Calculated properties

Formula & Symmetry & System & measured & Theory & Remark & Result \\
\hline
Fe7NiN2 & I4/mmm, tetragonal & - & - & DFT (PBEsol) & - & single-crystal elastic constant C33 344.5 GPa; single-crystal elastic constant C44 57.62 GPa; maximum spin magnetic moment on a single atom 3.003 Bohr magnetons; isotropic Poisson ratio (VRH) 0.311; isotropic aggregate VP 6.007 km/s; polycrystalline transverse sound velocity 3.144 km/s \\
ScRhCuZn & F-43m, cubic & - & - & HSE06 hybrid DFT & - & single-crystal elastic constant C44 54.02 GPa; isotropic Poisson ratio (VRH) 0.425 \\
LaZrSbO6 & P312, trigonal & - & - & r2SCAN meta-GGA & - & conduction-band effective mass 0.59 m_e \\
Ca2Zn3Se4Te & R3m & - & - & r2SCAN meta-GGA & - & theoretical density 4.221 g/cm³; mean distance to the closest neighbouring atom 2.575 angstrom; lattice parameter a 4.225 angstrom; length of lattice vector c 54.95 angstrom; mean bond length between the Ca site and its 4 nearest neighbours 2.866 angstrom \\
Y2Ir2In & Immm, orthorhombic & - & - & DFT (PBEsol) & - & isotropic aggregate VP 4.089 km/s; polycrystalline transverse sound velocity 1.949 km/s; θD^el 236.8 K \\
ZrPd2Hg & Fmmm & - & - & DFT (PBEsol) & - & electronic density of states near the Fermi level (within about 0.4 eV) 0.713 states/eV per atom; highest zone-center phonon frequency of the computed cell 200.5 cm⁻¹ \\
CsLiTa2O6 & Pmm2, orthorhombic & - & - & DFT (PBEsol) & doubtful & length of lattice vector c 4.139 angstrom \\
Nb2Pt & I4/mcm, tetragonal & external pressure of 6 GPa & Nb2Pt (P42/mnm) at ambient pressure: band gap = 0 eV (a metal, no gap) & HSE06 hybrid DFT & - & calculated band-gap energy 0.00 eV \\